Calculated properties

Compound; Symmetry; Method; Remark; Result
Mg2CuAl3; P63/mmc; r2SCAN; -; "volume-normalised absorption cross-section of a small spherical particle in water over 400–700 nm 7.1 μm²/μm³; volume-normalised absorption cross-section of a small spherical particle in water over 700–1350 nm 2.2 μm²/μm³"
Yb2FeAl3; No. 166; r2SCAN; -; "reflectance at 450 nm 54 %; reflectance at 550 nm 57 %; reflectance at 633 nm 58 %; reflectance at 650 nm 58 %"
BaCaGa2; No. 63; r2SCAN; -; "imaginary part of the interband dielectric function at 3 eV 5.9; imaginary part of the interband dielectric function at 5 eV 5.6"
HfZrN2; No. 194; r2SCAN; metallic, and in good metals electrons carry most of the heat; "Wiedemann–Franz estimate of the electron thermal conductivity in PBEsol at 300 K 31 W m-1 K-1; Pugh's ductility index (B/G) 1.39; longitudinal wave velocity 7.03 km/s; sound velocity vT (shear mode) 4.26 km/s; Debye sound velocity vD 4.71 km/s; ΘD 615 K; minimum lattice thermal conductivity κ_min 1.7 W m-1 K-1"
NbBeBi; No. 63; r2SCAN+rVV10; -; "reflectance at 450 nm 50 %; reflectance at 550 nm 49 %; reflectance at 633 nm 49 %; reflectance at 650 nm 49 %"
TaCoB4; No. 191; r2SCAN; -; "reflectance at 450 nm 47 %; reflectance at 550 nm 51 %; reflectance at 633 nm 53 %; reflectance at 650 nm 54 %"
Cu3InS4; No. 121; r2SCAN; -; "imaginary part of the interband dielectric function at 3 eV 1.6; imaginary part of the interband dielectric function at 5 eV 4.9"
TiTaFe4; No. 164; r2SCAN; -; "distance between nearest iron atoms 2.39 Å; minimum Ti–Fe interatomic distance 2.79 Å; minimum Ta–Fe interatomic distance 2.82 Å"
Pt2ZrO6; No. 162; r2SCAN; -; "shear modulus of elasticity 92.9 GPa; E-modulus 245 GPa; negative ratio of transverse to axial strain 0.32; crystallographic density Dx 9.26 g/cm^3; bulk modulus B 210 GPa; universal anisotropy index (5G_V/GR + KV/KR − 6) 1.1"
La2Pd8B; No. 38; r2SCAN; -; "plasma frequency 3.24 eV; √⟨v_F²⟩ 4.36 ×10⁵ m/s; interconnect figure of merit ρλ 23.0 ×10⁻¹⁶ Ω m²; minimum unscreened plasma frequency 2.59 eV; largest principal plasma frequency 3.76 eV; best-axis ρλ 18.0 ×10⁻¹⁶ Ω m²"
Y3NiPd; No. 12; r2SCAN; -; magnetization M 0.00 μB per atom
YCo2Sn2; No. 11; r2SCAN; -; enthalpy of formation -0.22 eV/atom